Computed values

r²SCAN (CP2K, on a learned potential's structure, mesh ang: 40, transmission mesh ang: 260) run on a (10-14) grain boundary in Ru, second form finished: area-specific resistance = 0.512 fΩ m²
LDA (CP2K, on a learned potential's structure) run on a Σ13(320) grain boundary in Cu with its roomy atom taken out and its tight atom taken out, in a 2-fold cell finished: area-specific resistance = 0.116 fΩ m²
r²SCAN (our DFT code, on a learned potential's structure, mesh ang: 28, transmission mesh ang: 130) run on (10-12) GB in Ru with C inserted in interstice 1 finished: area-specific resistance = 0.668 fΩ m²
LDA (CP2K, unrelaxed, basis: double-ζ polarised, grid ry: 600, mesh ang: 30, reach ang: 12, transmission mesh ang: 130) run on Mo Σ9(114) grain boundary (structure 2) finished: area-specific resistance = 1.005 fΩ m²